Computed values

Within PBEsol, TaNbN (Cm) (-1.5% biaxial strain in the (001) plane) is found to have a calculated energy band gap of 0.0 eV.
FeY (P6$_{3}$/mmc, #194) was studied in r2SCAN, where its formation energy equals 0.3 eV per atom.
Mo5S6 (P-31c) was studied in PET-OMat-S (machine-learned potential), where its minimum optical phonon frequency ω$_{min}$ at the Γ point (imaginary modes negative) equals -102.0 1/cm.
Within TASK, Pb3MgSe4 (R-3m) (+1.5% uniaxial strain along [1-100]) is found to have a m$_{e}$* of 0.27 m₀.
Within rSCAN, TaSi$_{5}$CGe$_{5}$ (P3m1, #156) (remark: doubtful: it includes the strain energy of another functional's geometry) is found to have a formation energy of 0.4 eV per atom.
Within PBEsol, Zn$_{3}$BeTeS$_{3}$ (Imm2, #44) (Cm chemical order, 42% hetero-pairs) is found to have a lowest photon energy hν with α ≥ 10 μm⁻¹ of 3.191 eV, a spectral reflectance at 589 nm of 23.71 %, a real part of the complex refractive index at 589 nm of 2.896, an optical extinction coefficient at a wavelength of 589 nm of 0.074, a real part of the complex refractive index at 193 nm of 2.092 and an optical extinction coefficient at a wavelength of 193 nm of 2.425.
MnCo2Zn (Fm-3m) was studied in OFR2, where its density of electronic states g(E) within roughly 0.2 eV on either side of the Fermi level equals 0.926 states/eV per atom, its mean Fermi speed equals 1.821 10⁵ m/s, its degree of spin polarisation around E$_{F}$ equals 52.14 % and its maximum site-projected spin moment equals 2.468 μB.
SnZr$_{2}$ (P6$_{3}$/mmc, #194) was studied in BEEF-vdW, where its density of electronic states g(E) within roughly 0.2 eV on either side of the Fermi level equals 0.438 states/eV per atom.
Hg2Pb3S3Se2 (Imm2) was studied in PBEsol, where its mass density equals 8.639 g/cm^3, its average nearest-neighbor distance equals 2.828 angstrom, its unit-cell edge length a equals 4.090 angstrom, its b lattice parameter equals 5.913 angstrom, its lattice parameter c equals 20.30 angstrom and its average of the 6 shortest interatomic distances from the Hg site equals 2.862 angstrom.
Within r2SCAN, ordered Au$_{2}$Si$_{0.25}$Ge$_{0.75}$S$_{3}$ (P1, #1) is found to have an average volume per atom of 24 Å³/atom.
Al$_{2}$InAs$_{2}$Sb (Cm, #8) (in the unit cell of InAl$_{2}$P$_{2}$Sb) was studied in PBEsol, where its transverse sound velocity v$_{t}$ of the polycrystalline aggregate equals 2.498 km s⁻¹ and its Debye characteristic temperature from elastic data equals 286.9 K.
Ba3In2As2P2 (Cm) (-0.75% biaxial strain in the (001) plane) was studied in evGW@r²SCAN, where its calculated lowest direct band-gap energy E$_{dir}$ equals 1.080 eV.
ordered Cs$_{0.5}$Rb$_{0.5}$BrF$_{2}$ (R$\bar{3}$m, #166) was studied in HSE06, where its average volume per atom equals 24 Å³/atom.
Within r²SCAN+D3(BJ), rhombohedral ErOF is found to have a maximum site-projected spin moment of 2.924 μB.
Within HSE06+D3(BJ), C$_{6}$H$_{5}$IN$_{2}$ (P$\bar{1}$, #2) is found to have a calculated lowest direct band-gap energy E$_{dir}$ of 2.259 eV and a hole conductivity effective mass (directional harmonic mean) of 3.680 m₀.
Within r2SCAN, V15Mn (Cmmm) is found to have a density of electronic states g(E) within roughly 0.4 eV on either side of the Fermi level of 1.438 states/eV per atom.
PdPtCo$_{2}$ (P4/mmm, #123) was studied in LDA, where its minimum optical phonon frequency ω$_{min}$ at the Γ point (imaginary modes negative) equals 67.60 1/cm.
Within mTASK, C$_{2}$N$_{2}$Te (Cmce, #64) is found to have a hole conductivity effective mass (directional harmonic mean) of 1.553 m₀.
Within PBEsol, Ti$_{2}$LaNaO$_{6}$ (P4/mmm, #123) is found to have an average volume per atom of 12 Å³/atom.
CS2 (Cmce) (at 4 GPa) was studied in LDA, where its calculated energy band gap equals 1.5 eV.
Fe13Co2 (C2/m) was studied in EAM (force field), where its G$_{H}$ equals 77.74 GPa, its VRH Young's modulus equals 203.2 GPa, its Poisson's ratio (Voigt–Reuss–Hill average) equals 0.307, its aggregate compressional wave velocity V$_{P}$ equals 5.896 km s⁻¹, its transverse sound velocity v$_{t}$ of the polycrystalline aggregate equals 3.112 km s⁻¹ and its Debye characteristic temperature from elastic data equals 457.1 K.
CrNbMo$_{2}$W$_{2}$C$_{6}$ (Cm, #8) (-1.2% isotropic strain within the (001) plane) was studied in HISS, where its calculated energy band gap equals 0.0 eV.
Within MACE-MPA-0+D3(BJ) (machine-learned potential), ordered Hg$_{0.2}$Mg$_{0.8}$Se$_{0.4}$Te$_{0.6}$ (R3m, #160) is found to have an incompressibility of 45 GPa.
Cr4Fe2AlGa (Pmmn) (-3% biaxial strain in the (010) plane) was studied in MS-PBEl, where its density of electronic states g(E) within roughly 0.4 eV on either side of the Fermi level equals 0.682 states/eV per atom.
SeO$_{2}$ (Cc, #9) was studied in r²SCAN0, where its calculated energy band gap equals 5.6 eV.
Within r2SCAN, HgPb$_{3}$Se$_{2}$Te$_{2}$ (Amm2, #38) is found to have a formation energy of -0.5 eV per atom.
Within LDA, PdCr$_{3}$ (Pm$\bar{3}$n, #223) is found to have a density of electronic states g(E) within roughly 0.2 eV on either side of the Fermi level of 1.405 states/eV per atom.
lutetium copper arsenide (LuCu$_{2}$As$_{2}$) (P$\bar{3}$m1, no. 164) was studied in MACE-MPA-0 (machine-learned potential) (remark: without LO-TO splitting), where its top zone-centre optical mode equals 196 1/cm.
Within HSE06, Sn$_{4}$AuPt$_{3}$Ba$_{2}$ (P$\bar{4}$m2, #115) is found to have an average volume per atom of 25 Å³/atom.
Within MACE-MPA-0 (machine-learned potential), SnCu$_{2}$Se$_{2}$Te (Imm2, #44) is found to have an incompressibility of 49 GPa.
Within PBEsol, Mn$_{3}$Si$_{4}$ (I4/mmm, #139) (moments aligned ferromagnetically) is found to have an average volume per atom of 11 Å³/atom.
Re$_{2}$MnO$_{8}$ (P$\bar{3}$m1, #164) (+1.5% isotropic strain within the (0001) plane) was studied in PBEsol+SOC (remark: not the ground state), where its calculated energy band gap equals 1.3 eV.